DFT results

| Crystal | Space group | Theory | Effective density of states at the valence band edge at 300 K [per cm³] | E(VB) − E(VB−1) in the spin channel of the valence-band maximum [eV] | Energy separation between the spin-up and spin-down valence-band maxima [eV] |
|---|---|---|---|---|---|
| C5H4CoNO3P | P21/c | r2SCAN+rVV10 | 7.9e+20 | 0.00 | 0.07 |
| CsMnTiBr6 | C2 | r2SCAN+U+rVV10 | 4.8e+20 | 0.48 | 1.20 |
| Na3RhF7 | Cm | DFT-r2SCAN | 6.2e+20 | 0.03 | 0.24 |
| Tl3Bi2CrSe6 | C2/m | r2SCAN+rVV10 | 8.8e+18 | 0.26 | 0.03 |
| Ce3NpO8 | R-3m | DFT-r2SCAN | 7.1e+20 | 0.05 | 1.94 |
| K4AmO4 | C2/m | DFT-r2SCAN | 1.4e+20 | 0.88 | 1.86 |
| Rb3NiO2 | P41212 | DFT-r2SCAN | 6.6e+20 | 0.00 | 0.49 |
| YTiSi2O7 | C2 | r2SCAN+U | 1.9e+21 | 2.47 | 2.56 |